Simulation summary

## Sc3Ru3ZnGa8 (#160), intermediate pair
DFT-r2SCAN results
shortest Zn–Zn distance: 5.096 angstrom

## Ga3Al10Zn2P6As9 (#1), short dopant–dopant distance
DFT-r2SCAN results
shortest Zn–Zn distance: 3.734 angstrom

## BaNb6ZnO9 (#25), intermediate pair
DFT-r2SCAN results
shortest Zn–Zn distance: 4.133 angstrom